Task: estimate the r2SCAN+D3(BJ)-ATM result for arsenic substituting for palladium ($\mathrm{As_{Pd}}$) in TaPd$_2$ (space group Immm) (substituted fraction x = 1/18).
Answer: substitution energy 0.6 eV

Q: What does GGA-PBEsol give for the PuCl$_3$ (0001) surface (space group P6$_3$/m) (film thickness 6.2 Å)?
A: The mean distance to the nearest neighbour is 2.698 Å, the distance between the film's outermost nuclei is 4.509 Å and the shortest distance between two atoms is 2.654 Å.

Q: What does r²SCAN give for La$_2$CuAuIn$_6$ (space group Amm2)?
A: The density of states within about 0.4 eV of the Fermi level is 0.327 states/eV per atom, the shear modulus (Hill average) is 28.37 GPa, the Young's modulus (Hill average) is 75.08 GPa, the highest zone-centre vibration of the computed cell is 220.0 cm⁻¹, the energy of mixing from LaCuIn3 and LaAuIn3 in the I4mm structure is 1.711 meV/atom and the Poisson's ratio (Hill average) is 0.324.

Task: estimate the r2SCAN+rVV10 result for nitrogen substituting for oxygen ($\mathrm{N_{O}}$) (site 4 of 6) in In$_2$CrMnO$_6$ (space group P1) (substituted fraction x = 1/18).
Answer: theoretical widest gap near the Fermi level 0.537 eV and theoretical gap between filled and empty levels 0.537 eV

Task: estimate the HSE result for the Sc$_2$PdSi$_2$ (100) surface (space group P4/mbm) (film thickness 9.5 Å).
Answer: work function 3.7 eV

Q: What does r²SCAN give for the Rh$_5$CuAl$_6$ (001) surface (space group Immm) (film thickness 6.4 Å)?
A: The work function is 4.8 eV.

Q: What does r²SCAN give for ZrGa2Al (space group I-4m2)?
A: The density of states within about 0.2 eV of the Fermi level is 0.273 states/eV per atom and the mean Fermi velocity is 7.530 10⁵ m/s.

Task: estimate the MACE-MPA-0 (machine-learned potential) result for Pt substituting for Si (10-fold site) in Ta5Si3 (space group Fmmm) (1 in 12).
Answer: substitution energy 0.5 eV

Q: What does r²SCAN give for germanium substituting for arsenic ($\mathrm{Ge_{As}}$) (6-fold site) in Zn$_4$As$_2$Se (space group Cmcm) (substituted fraction x = 1/8)?
A: The substitution energy is 1.5 eV.

Q: What does HSE give for the (001) surface of BiGaO3 (space group P21/c) (11.3 Å film)?
A: The mean distance to the nearest neighbour is 1.929 Å, the distance between the film's outermost nuclei is 10.10 Å and the shortest distance between two atoms is 1.819 Å.

Q: What does HISS give for neutral gallium on the phosphorus site ($\mathrm{Ga_{P}}$) (site 3 of 6) in ordered In$_{0.5}$Ga$_{0.5}$P$_{0.75}$As$_{0.25}$ (space group Pm) (supercell of 32 atoms)?
A: The theoretical widest gap near the Fermi level is 0.392 eV and the theoretical gap between filled and empty levels is 0.000 eV.

Task: estimate the PBE0 result for Ti substituting for Zr in ZrPdSi (space group Pnma) (1 in 8) (remark: doubtful: the cell isn't fully relaxed).
Answer: theoretical gap between filled and empty levels 0.000 eV